non-crystalline In-Ga oxide of metal composition In:Ga = 2:1, In atom (with a share of the trapped electrons; neighbours O at 2.06, 2.08, 2.29, 2.29 and 2.55 Å; nearest metal In at 2.83 Å; 2.67 Å from the defect) at interstitial H (charge -1; as a hydroxyl; nearest metals Ga at 2.5 Å, In at 2.6 Å, In at 2.7 Å, Ga at 2.8 Å and In at 3.5 Å) by HSE06 on r2SCAN geometries (remark: such values missed their lab check, which had only other elements; a learned potential made the glass; it may ionize in a larger cell; metals trap two of the electrons, and in HSE06 such forms are almost never as stable as charge +1) -> quadrupole coupling C_Q of ¹¹⁵In 370 MHz, field-gradient asymmetry η 0.61